r²SCAN+rVV10 gives palladium(II) acetate [P2$_1$/m, #11] a computed least direct gap of 0.89 eV.
HSE06 hybrid DFT predicts that MgPdF$_4$ [Cmmm, #65] has a computed least direct gap of 4.01 eV.